Calculated properties

a single layer of SnS-type GeS (at +4% strain along the zigzag axis with the other axis held, uniform polarization reversal at fixed lattice, s is the path length over all atoms) was studied in r2SCAN+rVV10 (remark: not checked against measurements), where its energy at s = 0.21 Å relative to the initial state equals 89.1 meV per 4-atom cell, its energy at s = 0.44 Å relative to the initial state equals 343.8 meV per 4-atom cell, its energy at s = 0.72 Å relative to the initial state equals 537.9 meV per 4-atom cell, its energy at s = 1.21 Å relative to the initial state equals 253.9 meV per 4-atom cell and its energy at s = 1.51 Å relative to the initial state equals 226.8 meV per 4-atom cell.